monoclinic Ga₂Mg₈Sn (space group C2/m, monoclinic) was studied in r²SCAN, where its elastic shear modulus equals 20.3 GPa, its Young's modulus equals 52.9 GPa, its Poisson coefficient equals 0.30, its ρ_calc equals 3.21 g/cm³, its modulus of hydrostatic compression equals 43.3 GPa and its universal elastic anisotropy (A_U) equals 0.95.
monoclinic Br₄Cl₂Ga₂Hf (space group C2/m, monoclinic) was studied in r²SCAN+rVV10, where its mean Ga Bader volume equals 26.7 Å3, its mean Hf Bader volume equals 12.1 Å3, its mean Br Bader volume equals 35.2 Å3 and its mean Cl Bader volume equals 30.2 Å3.
Within r²SCAN, hexagonal AgSc₂Zn₆ (space group P6/mmm, hexagonal) is found to have a density of states at the Fermi level of 0.50 per eV per atom.
Within r²SCAN, tetragonal Cu₅LaY₄ (space group P4/mmm, tetragonal) is found to have a mean La Bader volume of 24.0 Å3, a mean Y Bader volume of 16.7 Å3 and a mean Cu Bader volume of 24.6 Å3.